Simulation summary

Sr3Ca5Mn8O23 [Pm]; r2SCAN+U; 4d-projected local density of states at the Fermi level per eV per strontium atom 0.003; 3d-projected local density of states at the Fermi level per eV per calcium atom 0.002; 3d-projected local density of states at the Fermi level per eV per manganese atom 0.16; 2p-projected local density of states at the Fermi level per eV per oxygen atom 0.033
VNi3Ga2 [P4/mmm]; r2SCAN; 3d-projected local density of states at the Fermi level per eV per vanadium atom 1.08; 3d-projected local density of states at the Fermi level per eV per nickel atom 0.57; 4s-projected local density of states at the Fermi level per eV per gallium atom 0.039; 4p-projected local density of states at the Fermi level per eV per gallium atom 0.21
Ti4TaPd3 [Pmmm]; r2SCAN; 3d-projected local density of states at the Fermi level per eV per titanium atom 1.18; 5d-projected local density of states at the Fermi level per eV per tantalum atom 0.69; 4d-projected local density of states at the Fermi level per eV per palladium atom 0.26
Cu6In [R-3]; r2SCAN; 3d-projected local density of states at the Fermi level per eV per copper atom 0.11; 5s-projected local density of states at the Fermi level per eV per indium atom 0.093; 5p-projected local density of states at the Fermi level per eV per indium atom 0.46
Y4Ni2C5 [Pmm2]; r2SCAN; 4d-projected local density of states at the Fermi level per eV per yttrium atom 0.32; 3d-projected local density of states at the Fermi level per eV per nickel atom 0.20; 2p-projected local density of states at the Fermi level per eV per carbon atom 0.15
Nb3WTe7Se [R3m]; r2SCAN+rVV10; 4d-projected local density of states at the Fermi level per eV per niobium atom 0.80; 5d-projected local density of states at the Fermi level per eV per tungsten atom 0.089; 5s-projected local density of states at the Fermi level per eV per tellurium atom 0.006; 5p-projected local density of states at the Fermi level per eV per tellurium atom 0.14; 4p-projected local density of states at the Fermi level per eV per selenium atom 0.060
TiMnRu2 [Fm-3m]; r2SCAN; 3d-projected local density of states at the Fermi level per eV per titanium atom 0.49; 3d-projected local density of states at the Fermi level per eV per manganese atom 0.48; 4d-projected local density of states at the Fermi level per eV per ruthenium atom 0.67
CaCoC [P21/c]; r2SCAN; 3d-projected local density of states at the Fermi level per eV per calcium atom 0.11; 3d-projected local density of states at the Fermi level per eV per cobalt atom 0.19; 2p-projected local density of states at the Fermi level per eV per carbon atom 0.065